Simulation summary

According to HSE, NbV2Mo3 (space group No. 12) has a formation enthalpy of -0.08 eV atom⁻¹.

According to HSE, Zr3ZnAl2 (space group No. 123) has a formation enthalpy of -0.41 eV atom⁻¹.

According to r²SCAN+D3(BJ), ordered CdSe0.8Te0.2 (space group No. 87) (remark: doubtful: it includes the strain energy of another functional's geometry) has a formation enthalpy of -0.59 eV atom⁻¹.

According to vdW-DF3-opt2, WTi3Si4 (space group No. 25) (remark: doubtful: it includes the strain energy of another functional's geometry) has a formation enthalpy of -0.40 eV atom⁻¹.

At the r²SCAN level, Cu2CdHfSe2Te2 (space group No. 42) shows a formation enthalpy of -0.56 eV atom⁻¹.

At the HSE level, Rb4Pt2S2TeSe (space group No. 8) shows a formation enthalpy of -1.00 eV atom⁻¹.

According to MACE-MPA-0 (machine-learned potential), YbPd2Si2 (space group I4/mmm) has a formation enthalpy of -0.84 eV atom⁻¹.

According to MS2, barium titanium sulfide (space group No. 167) (remark: doubtful: it includes the strain energy of another functional's geometry) has a formation enthalpy of -1.80 eV atom⁻¹.

According to GGA-PBEsol, YCu3Sb2 (space group No. 164) has a formation enthalpy of -0.33 eV atom⁻¹.

At the PET-OMat-S (machine-learned potential) level, K2ThGeSeS3 (space group No. 6) shows a formation enthalpy of -1.29 eV atom⁻¹.

According to HSE, SnGe5 (space group No. 115) has a formation enthalpy of 0.04 eV atom⁻¹.

According to r²SCAN, scheelite strontium tungstate (space group No. 88) (remark: doubtful: it includes the strain energy of another functional's geometry) has a formation enthalpy of -2.87 eV atom⁻¹. In experiments on it, the formation enthalpy is -393 kcal/mol (298 K).